[B2GP-PLYP-D3(BJ)//ωB97X-D3(BJ)] gaseous WOBr, name: bromooxotungsten (remark: the doublet is spin-contaminated, so the true gap may differ much): relative electronic energy of the doublet state (quartet = 0) = 0.47 eV
[B2GP-PLYP-D3(BJ)//ωB97X-D3(BJ)] gaseous MoF4⁻, quartet, anion of: molybdenum tetrafluoride (remark: the doublet is spin-contaminated, so the true gap may differ much): relative electronic energy of the doublet state (quartet = 0) = 0.52 eV